Calculated properties

1. Ti₂MnPt₂CuSn₂ (space group P4̄m2, #115): PBEsol (remark: without LO-TO splitting) highest phonon wavenumber at q = 0 (without LO–TO splitting) 271 cm⁻¹
2. C₂N₄O₄S₃ (space group C2/c, #15), external pressure of 4.5 GPa: rVV10 (remark: without LO-TO splitting) highest phonon wavenumber at q = 0 (without LO–TO splitting) 1470 cm⁻¹
3. N-Nb₂O₅: PBEsol (remark: without LO-TO splitting) highest phonon wavenumber at q = 0 (without LO–TO splitting) 1000 cm⁻¹ [measured: Nb2O5 (H, P2/m): highest zone-centre phonon 995 cm⁻¹ (298 K)]
4. Cr₃Ge₅Se₂Te₆ (space group Cm, #8): PET-OMat-S (machine-learned potential) (remark: without LO-TO splitting) highest phonon wavenumber at q = 0 (without LO–TO splitting) 195 cm⁻¹
5. Pt₂NiAl₄ (space group R3̄m, #166): HSE06 (remark: without LO-TO splitting) highest phonon wavenumber at q = 0 (without LO–TO splitting) 339 cm⁻¹
6. BiSbSe₃ (space group Cc, #9): MACE-MPA-0 (machine-learned potential) (remark: doubtful: it relaxed to a cell whose proportions differ from the given one's by over 8%; without LO-TO splitting) highest phonon wavenumber at q = 0 (without LO–TO splitting) 188 cm⁻¹
7. MoCrW (space group P4̄m2, #115): PET-OMat-S (machine-learned potential) (remark: without LO-TO splitting) highest phonon wavenumber at q = 0 (without LO–TO splitting) 388 cm⁻¹
8. Mg₂AgAuSe₄ (space group Cmmm, #65): MACE-MPA-0 (machine-learned potential) (remark: without LO-TO splitting) highest phonon wavenumber at q = 0 (without LO–TO splitting) 293 cm⁻¹